Calculations on monoclinic SbB3O6 (C2, no. 5) with SevenNet-l3i5 (machine-learned potential) yield a Hill-averaged shear modulus GH of 30.21 GPa, an E_VRH of 75.30 GPa, a Poisson's ratio from the Hill-averaged bulk and shear moduli of 0.246, a vL (polycrystal) of 5.042 km/s, a polycrystalline transverse sound velocity of 2.926 km/s and a Debye temperature from elastic constants of 424.9 K.